Computed values

formula, symmetry, functional, result
rhombohedral AgPd3K2, R-3m, DFT (r2SCAN), worst-axis resistivity scaling figure of merit ρ0 × λ 54.0 ×10⁻¹⁶ Ω m²
tetragonal Al3Ru4Mn, P4/mmm, DFT (r2SCAN), worst-axis resistivity scaling figure of merit ρ0 × λ 12.9 ×10⁻¹⁶ Ω m²
Y3Zn3Ge, Imm2, DFT (r2SCAN), worst-axis resistivity scaling figure of merit ρ0 × λ 141 ×10⁻¹⁶ Ω m²
Sc2NiIn, P4/mmm, DFT (r2SCAN), worst-axis resistivity scaling figure of merit ρ0 × λ 14.7 ×10⁻¹⁶ Ω m²
AuZnSb2, Cm, DFT (r2SCAN), worst-axis resistivity scaling figure of merit ρ0 × λ 26.5 ×10⁻¹⁶ Ω m²
SrCaRhP, Amm2, DFT (r2SCAN), worst-axis resistivity scaling figure of merit ρ0 × λ 158 ×10⁻¹⁶ Ω m²
La5Se5S, C2/m, r2SCAN+rVV10, worst-axis resistivity scaling figure of merit ρ0 × λ 37.7 ×10⁻¹⁶ Ω m²
HfPd2Si2, I4/mmm, DFT (r2SCAN), worst-axis resistivity scaling figure of merit ρ0 × λ 13.5 ×10⁻¹⁶ Ω m²
monoclinic Au2PtPdSr8, P2/m, DFT (r2SCAN), worst-axis resistivity scaling figure of merit ρ0 × λ 49.2 ×10⁻¹⁶ Ω m²
tetragonal CoTaHf2, P4/mmm, DFT (r2SCAN), worst-axis resistivity scaling figure of merit ρ0 × λ 24.4 ×10⁻¹⁶ Ω m²; current spin polarization -15 %
orthorhombic Ga4Pd3Ca2, Cmce, DFT (r2SCAN), worst-axis resistivity scaling figure of merit ρ0 × λ 19.4 ×10⁻¹⁶ Ω m²
monoclinic InLa6Te5, C2/m, r2SCAN+rVV10, worst-axis resistivity scaling figure of merit ρ0 × λ 26.1 ×10⁻¹⁶ Ω m²
Ag2GaBi, R-3m, DFT (r2SCAN), worst-axis resistivity scaling figure of merit ρ0 × λ 11.7 ×10⁻¹⁶ Ω m²
rhombohedral BiSc2S, R3m, DFT (r2SCAN), worst-axis resistivity scaling figure of merit ρ0 × λ 30.8 ×10⁻¹⁶ Ω m²
tetragonal Pt5GeSi, P4/mmm, DFT (r2SCAN), worst-axis resistivity scaling figure of merit ρ0 × λ 44.5 ×10⁻¹⁶ Ω m²
tetragonal Sn2MoNb4Si, I4/mcm, DFT (r2SCAN), worst-axis resistivity scaling figure of merit ρ0 × λ 21.3 ×10⁻¹⁶ Ω m²